Computed values

[MoO<sub>2</sub>(C<sub>2</sub>HO<sub>4</sub>)(C<sub>2</sub>H<sub>2</sub>O<sub>4</sub>)(C<sub>2</sub>O<sub>4</sub>)]⁻ dissolved in water (distorted octahedral, singlet, ligand bound by 4 carboxyl O, protonated at carboxyl O ×3; ligand, in any protonation state: oxalate) was studied in ωB97M-V/SMD//B3LYP-D4 with no outer waters, where its lowest Wiberg bond index (WBI) among the Mo–carboxyl O bonds equals 0.13, its largest molybdenum–carboxyl oxygen Wiberg bond order equals 0.53, its lowest Wiberg bond index (WBI) among the molybdenum–oxo bonds equals 1.68 and its maximum Mo–O(oxo) Wiberg bond index (WBI) equals 1.86.